First-principles data

- Cu2O in Pn-3m, cubic, Li substitutional on Cu: HSE06 stable dopant charge state q (the only one) 0.00 e
- gaseous GaF2(NH2), name: amidodifluorogallium: ωB97M-V without VV10//ωB97X-D3(BJ) (remark: not checked against measurements) electronic contribution to the mean static polarizability 5.12 Å³
- amorphous mixed oxide of indium, gallium and zinc in the atomic proportions 5:1:6, Zn atom (neighbours O at 1.90, 1.97, 2.00 and 2.17 Å; nearest metal Zn at 2.95 Å; 4.84 Å from the defect) at an O vacancy (charge +1; the missing O was bonded to 1 In, 1 Ga and 1 Zn; nearest metals Ga at 1.8 Å, Zn at 2.1 Å, In at 2.4 Å, Zn at 3.3 Å and Zn at 3.8 Å): HSE06 on r2SCAN geometries (remark: not checked against measurements; a learned potential made the glass; it may ionize in a larger cell; the isotropic part lacks core polarization; this form is never the stable one in HSE06) ⁶⁷Zn isotropic hyperfine parameter A_iso 17.5 MHz, smallest-magnitude principal component of the zinc-67 hyperfine interaction 16.5 MHz, ⁶⁷Zn hyperfine principal value (intermediate in magnitude) 16.8 MHz, principal value of A(⁶⁷Zn) with the largest magnitude 19.4 MHz
- wet-etch step in which aqueous OH⁻ cleaves the Si-Si dimer bond of Si(OH)-Si on the H-capped nine-atom Si(100) cage representing silicon, adduct-free direct pathway, 1 M etchant, 3 added explicit waters: B3LYP-D4/C-PCM (remark: this method missed its lab check; a lower path may exist) ΔG at 25 °C from the lower to the upper of the two points defining the ωB97M-V barrier 75.7 kJ mol⁻¹